Simulation summary

Task: estimate the r²SCAN on r²SCAN+rVV10 geometries result for a surface Zr atom (bonded to 6 O, and to O and C of the adsorbate; 1.3 Å below the adsorbate-free surface's top heavy atom) beside intact adsorbed CO2 on OH-terminated m-ZrO$_{2}$(-111) (4.5 bridging OH nm⁻²) (coverage 0.75 per nm²) (remark: a bond of the surface opens).
Answer: Bader charge of Zr (ground state) 2.66 e and Bader charge of Zr (with the core hole, counting its charge) 2.70 e